DFT results

NbC (F-43m), +1.5% uniaxial strain along [111] by r2SCAN => mean density of states in a window of roughly ±0.2 eV centred on EF 0.449 states/eV per atom, Fermi velocity averaged over the Fermi surface 5.771 10⁵ m/s, strain energy 2.146 meV/atom, stress along the uniaxial loading direction (positive for tension) 3.293 GPa
SnHfSrPbO6 (Pmmm) by MACE-MPA-0 (machine-learned potential) => cell volume per atom 14.1 Å3/atom
MnFCl (F-43m) by PBEsol (remark: not the ground state) => theoretical band-gap energy 2.28 eV
CuPt-type Ga2SbAs by MACE-MPA-0 (machine-learned potential) => heat of formation -0.22 eV atom⁻¹
In3PAs2 (I-4m2) by GFN1-xTB (tight binding) => Hill-averaged shear modulus GH 16.87 GPa, Young's modulus (Voigt–Reuss–Hill average) 46.08 GPa, C11 84.44 GPa, C12 37.60 GPa, C13 49.69 GPa, C33 72.81 GPa
MoOS (F-43m) by PET-OMat-S (machine-learned potential) => cell volume per atom 14.4 Å3/atom
Al2Ni (P-3m1) by PET-OMat-S (machine-learned potential) => lowest optical phonon frequency at Γ (imaginary shown as negative) 158.7 cm⁻¹
NaCl-type CuCl by optB88-vdW (remark: doubtful: the gap is so narrow that the bands may be crossed or inverted) => theoretical smallest direct gap 1.547 eV; vs observed: CuCl (F-43m): band gap 3.4 eV (direct)